Simulation summary

With r2SCAN+rVV10, we obtain for an inhibitor layer of 3-hexyne (bound by hexyne → C6H9* + H*) on clean C54-TiSi2(001) surface (1.57 nm² supercell, coverage of 0.6 molecules/nm²) (remark: the slab has a lower form) an average C-Ti distance in the surface bonds of 2.38 Å, an average C-Si distance in the surface bonds of 1.88 Å, a mean Bader charge summed over the atoms of a molecule's largest adsorbed fragment of -2.04 e and a change in the cell's dipole moment from the uninhibited surface (positive if its positive end points outward) of 0.22 e Å.
With r2SCAN+rVV10, we obtain for a full inhibitor layer of 3-hexyne (bound by hexyne → C6H9* + ½ H2) on bare TiN(100) surface (1.78 nm² supercell, coverage of 2.8 molecules/nm²) (remark: its electronic state is in doubt) an average C-Ti distance in the surface bonds of 2.38 Å, a mean Bader charge summed over the atoms of a molecule's largest adsorbed fragment of -0.60 e and a change in the cell's dipole moment from the uninhibited surface (positive if its positive end points outward) of -0.42 e Å.